Crystal & System & Method & Remark & Lowest single-jump barrier, M–H → M′–H, charge -1 [eV] \\
\hline
interstitial H in amorphous InGaZnO4 (cooled at 3 K/ps) & mean over 7 sites with 1 Ga + 1 Zn around the site & HSE06 & a learned potential made the glass; not checked against measurements; in r2SCAN it would probably ionise first at some sites & 0.51 \\